[r2SCAN+rVV10] a 2-atom Mn cluster on Ru(0001), with a quarter layer of O in hcp hollows (2×2), lowest flat-lying form (remark: the slab's magnetism may be an artefact): shortest intracluster Mn–Mn distance = 2.68 Å, d_min to surface O = 1.99 Å, total Bader charge of the cluster = 1.42 e, ms of the cluster (Hirshfeld, net) = 0.0 Bohr magnetons, cluster/support interaction energy with the isolated cluster kept at its adsorbed geometry (positive for attraction) = 6.22 eV
[r2SCAN+rVV10] a 2-atom Mn cluster on 4H-SiC(0001), with one H on each top Si atom, lowest form found, including any reaction with the surface (remark: it reacts with the surface, and a lower structure may well be missing): shortest intracluster Mn–Mn distance = 2.57 Å, d_min to surface H = 1.71 Å, total Bader charge of the cluster = 1.20 e, ms of the cluster (Hirshfeld, net) = 6.2 Bohr magnetons, cluster/support interaction energy with the isolated cluster kept at its adsorbed geometry (positive for attraction) = 1.62 eV